Calculated properties

Calculations on H_i in a-InGaZnO4 (quench rate 3 K/ps) (168-atom model no. 3, EF = E_CBM, chemical potential from ½H2) with r2SCAN (remark: a learned potential made the glass; the activation energy is too high, to judge by measurements) yield a sum of the lowest formation energy and the long-range migration barrier, charge +1 of 0.10 eV. Calculations on H at an interstitial site in amorphous In-Zn oxide (In:Zn = 2:1 at. ratio) (168-atom model no. 4, EF = E_CBM, chemical potential from ½H2) with HISS (remark: a learned potential made the glass; the activation energy is too high, to judge by measurements) yield a sum of the lowest formation energy and the long-range migration barrier, charge +1 of 0.05 eV. Calculations on O-vacancy defect in a-In-Ga-Zn-O of metal composition In:Ga:Zn = 1:3:6 (atomic) (154-atom model no. 1, EF = E_CBM, chemical potential from ½O2) with DD-PBE0 (remark: a learned potential made the glass; not checked against measurements) yield a sum of the lowest formation energy and the long-range migration barrier, charge +2 of 5.58 eV. Calculations on V_O defect in amorphous In-Ga oxide, In/Ga = 1/2 (averaged across samples, EF at the CBM, relative to half the O2 energy) with HSE06 (relaxed in HSE06) (remark: a learned potential made the glass; not checked against measurements) yield a sum of the lowest formation energy and the long-range migration barrier, charge +2 of 3.92 eV. Calculations on interstitial H in amorphous In-Ga-Zn oxide (In:Ga:Zn = 4:1:1) (174-atom sample no. 1, Fermi level at the conduction band minimum, against ½H2) with HISS (remark: a learned potential made the glass; the activation energy is too high, to judge by measurements) yield a sum of the lowest formation energy and the long-range migration barrier, charge +1 of 0.45 eV. Calculations on interstitial H in amorphous In-Ga-Zn oxide (In:Ga:Zn = 4:2:3) (168-atom sample no. 2, Fermi level at the conduction band minimum, against ½H2) with HSE06 (remark: a learned potential made the glass; the activation energy is too high, to judge by measurements) yield a sum of the lowest formation energy and the long-range migration barrier, charge +1 of 0.08 eV. With r2SCAN, we obtain for V_O defect in amorphous Ga-Zn oxide, Ga/Zn = 1/1 (162-atom model no. 3, EF = E_CBM, chemical potential from ½O2) (remark: a learned potential made the glass; not checked against measurements) a sum of the lowest formation energy and the long-range migration barrier, charge +2 of 4.42 eV.